Simulation summary

- La₂ZnO₄ in Pnma: DFT-r2SCAN Frohlich constant for electrons 2.29, binding energy of the electron polaron 138 meV, m*_pol (electron) 0.96 m₀, Fröhlich α (holes) 4.55, binding energy of the hole polaron 282 meV, polaron mass for holes 8.9 m₀